LiThRhSn in F-43m, cubic
functional: r²SCAN
density: 9.59 g/cm³
energy above competing phases: 50 meV/atom
cohesive energy: 4.80 eV/atom

perovskite potassium copper trifluoride in I4/mcm, tetragonal
functional: r²SCAN
density: 4.00 g/cm³
energy above competing phases: -32 meV/atom
cohesive energy: 3.87 eV/atom

LaScSe3 in Pnma, orthorhombic
functional: r²SCAN
density: 5.38 g/cm³
energy above competing phases: -10 meV/atom
cohesive energy: 5.29 eV/atom

NiOsAl2 in I4/mmm, tetragonal
functional: r²SCAN
density: 9.89 g/cm³
cohesive energy: 5.57 eV/atom
states at Fermi level: 0.35 per eV per atom

SbAsO4 in P21/m, monoclinic
functional: GGA-PBE
density: 4.30 g/cm³
energy above competing phases: -9 meV/atom
cohesive energy: 4.27 eV/atom

CaLaV2O6 in P21, monoclinic
functional: r²SCAN+U
density: 5.45 g/cm³
energy above competing phases: -6 meV/atom

PdPt2I6 in P-1, triclinic
functional: r²SCAN+rVV10
density: 7.17 g/cm³
energy above competing phases: 22 meV/atom
cohesive energy: 3.00 eV/atom

thallium arsenic selenide (Tl3AsSe3) in R3m, rhombohedral
functional: GGA-PBE
density: 5.83 g/cm³
energy above competing phases: 61 meV/atom
cohesive energy: 2.67 eV/atom